First-principles data

* a single Pt adatom on monolayer 1T-HfSe2: HSE06//r²SCAN+rVV10 (remark: the same calculation in r2SCAN+rVV10 missed its lab check on barriers) hopping barrier along the easiest diffusion direction 0.633 eV
* third transition state in the aqueous cleavage of the Ti-N bond of TiF3-NHTi(OH)3 (a cluster model of the oxidised surface of a nitride of Ti) by H2O2 (keeping its O-O bond), 3 further explicit waters, etchant at 1 mol/L, a path on which the metal first binds the new group; at this point: H transfer: B3LYP-D4/C-PCM length of the Ti–N bond to the leaving group 2.164 angstrom, unsigned wavenumber of the imaginary mode 607 cm^-1
* zinc monoxide, Ni-on-Zn substitution, charge 0, spin 1, about Cs symmetry, nucleus: O with 1 Ni at 1.97 Å and 3 Zn at 1.97 to 1.98 Å, 1.97 Å from the atom with the most spin, mean of 2 alike: HSE06 ¹⁷O principal hyperfine coupling constant (smallest in magnitude) -10.7 MHz, intermediate-magnitude principal value of the ¹⁷O hyperfine tensor -12.3 MHz, ¹⁷O HFC principal value Aii (greatest in magnitude) -25.4 MHz, A_iso^core(¹⁷O) 3.45 MHz
* gallium monophosphide, defect pair of a Ga monovacancy and a Te-on-P substitution, in its lowest form at each charge: DD-r²SCAN (remark: not checked against measurements) V_rel (q = -2, EF = VBM) -0.2 Å^3, relaxation volume in charge state -2 with the Fermi level at the conduction band minimum 5.5 Å^3, strain derivative of the defect formation energy, dE_f/dε, for biaxial tension in the (001) plane, q = -2, EF at the VBM 1 meV/%, lowest slope of formation energy vs. tensile strain among defect orientations, uniaxial stress along [110], charge -2, Fermi level at the valence band maximum -10 meV/%, strain coefficient of the formation energy (tension positive) for uniaxial loading along [110] with free lateral relaxation, most positive over orientations, charge -2, Fermi level at EV 12 meV/%